Calculated properties

amorphous InGaZnO4 generated with a cooling rate of 3 K/ps, O atom (bonded to 2 Ga and 2 Zn; 3.04 Å from the defect) at interstitial H (charge +1; as a hydroxyl; nearest metals Zn at 2.5 Å, Zn at 2.6 Å, In at 2.7 Å, Zn at 2.9 Å and Zn at 3.0 Å) | HSE06 on r2SCAN geometries (remark: such values missed their lab check; a learned potential made the glass) | ¹⁷O quadrupolar coupling constant C_Q 3.13 MHz